{"compound": "InGaZnO4 with an amorphous structure", "system": "O atom (bonded to 1 In, 1 Ga and 1 Zn; 3.65 Å from the defect) at an O vacancy holding one H (charge -1; as H on metal; the missing O was bonded to 2 In, 1 Ga and 1 Zn; nearest metals Zn at 1.6 Å, Ga at 2.2 Å, In at 2.4 Å, Ga at 3.1 Å and In at 3.3 Å)", "method": "r²SCAN", "remark": "such values missed their lab check; a learned potential made the glass; metals trap two of the electrons, and in HSE06 such forms are almost never as stable as charge +1", "¹⁷O quadrupolar coupling constant C_Q [MHz]": 5.20, "electric field gradient asymmetry parameter": 0.77}